1. SrMg2Au2In (space group P-3m1): r2SCAN meta-GGA intraband plasma frequency 4.98 eV, Fermi velocity vF (rms) 7.86 ×10⁵ m/s, ρλ 17.0 ×10⁻¹⁶ Ω m², lowest Drude plasma frequency 3.37 eV, largest intraband plasma frequency 5.62 eV, resistivity–mean free path product along the best axis 14.4 ×10⁻¹⁶ Ω m²